1. I + Hf system (two neutral atoms in free space), sign convention: + for a positive Hf end, state: lowest found: scalar-relativistic r2SCAN dipole moment (0.9 Å apart) -1.00 D, dipole moment (1 Å apart) -0.92 D, dipole moment (1.1 Å apart) -0.64 D, dipole moment (1.2 Å apart) -1.17 D, dipole moment (1.3 Å apart) -0.79 D, dipole moment (1.4 Å apart) -0.41 D
2. gaseous PtH(CH3)2Cp: ωB97X-D3(BJ) dipole moment 1.45 D
3. gaseous Ti(NMe2)3(NEt2): PBE0-D3(BJ) dipole moment 0.16 D, HOMO energy -5.74 eV, calculated HOMO-LUMO gap 5.29 eV, zero-point energy 1005.7 kJ/mol, standard entropy at 298 K 667 J/(mol K), harmonic wavenumber of the strongest infrared band 2963 cm-1
4. gaseous Ru(dmae), name: (2-dimethylaminoethoxo)ruthenium: ωB97M-V without VV10//ωB97X-D3(BJ) (remark: a ground state's spin is unsure) dipole moment 4.38 D
5. gaseous Ti(OtBu), name: (tert-butoxo)titanium: ωB97M-V without VV10//ωB97X-D3(BJ) (remark: a ground state's spin is unsure) dipole moment 0.61 D
6. C + Zn system (two neutral atoms in free space), sign convention: + for a positive Zn end, state: lowest found: scalar-relativistic r2SCAN dipole moment (0.125 Å apart) -0.34 D, dipole moment (0.15 Å apart) 0.02 D, dipole moment (0.2 Å apart) 0.12 D, dipole moment (0.25 Å apart) -0.14 D, dipole moment (0.3 Å apart) -0.49 D, dipole moment (0.35 Å apart) -0.87 D
7. gaseous ZrBr3: PBE0-D3(BJ) dipole moment 0.00 D, HOMO energy -6.24 eV, calculated HOMO-LUMO gap 3.51 eV, zero-point energy 6.1 kJ/mol, standard entropy at 298 K 370 J/(mol K)
8. gaseous Ti(vinyl)(OMe)3: PBE0-D3(BJ) dipole moment 1.97 D, HOMO energy -7.27 eV, calculated HOMO-LUMO gap 6.30 eV, zero-point energy 436.4 kJ/mol, standard entropy at 298 K 519 J/(mol K), harmonic wavenumber of the strongest infrared band 1202 cm-1
9. gaseous RuI2(CO)3, name: tricarbonyldiiodoruthenium: ωB97M-V without VV10//ωB97X-D3(BJ) dipole moment 0.50 D
10. Sc + As system (two neutral atoms in free space), sign convention: + for a positive As end, state: lowest found: scalar-relativistic r2SCAN dipole moment (1.2 Å apart) -1.31 D, dipole moment (1.3 Å apart) -1.60 D, dipole moment (1.4 Å apart) -0.33 D, dipole moment (1.5 Å apart) -1.40 D, dipole moment (1.6 Å apart) -2.21 D, dipole moment (1.8 Å apart) -4.43 D
11. gaseous Ga(EtCp)Me, name: (ethylcyclopentadienyl)(methyl)gallium: ωB97M-V without VV10//ωB97X-D3(BJ) dipole moment 0.94 D
12. gaseous Si(OH)2(OMe)2, name: dihydroxydimethoxysilane: ωB97M-V without VV10//ωB97X-D3(BJ) dipole moment 0.24 D
13. gaseous WCl4(NH2), name: amidotetrachlorotungsten: ωB97M-V without VV10//ωB97X-D3(BJ) dipole moment 2.30 D
14. gaseous WHF4: PBE0-D3(BJ) dipole moment 0.23 D, HOMO energy -7.00 eV, calculated HOMO-LUMO gap 3.36 eV, zero-point energy 42.1 kJ/mol, standard entropy at 298 K 348 J/(mol K), harmonic wavenumber of the strongest infrared band 654 cm-1
15. gaseous Re(SiH3)F5: ωB97X-D3(BJ) dipole moment 2.25 D
16. Ar + Cu system (two neutral atoms in free space), sign convention: + for a positive Cu end, state: lowest found: scalar-relativistic r2SCAN dipole moment (1.8 Å apart) -2.89 D, dipole moment (2 Å apart) -2.73 D, dipole moment (2.2 Å apart) -2.39 D, dipole moment (2.4 Å apart) -1.96 D, dipole moment (2.6 Å apart) -1.53 D, dipole moment (2.8 Å apart) -1.15 D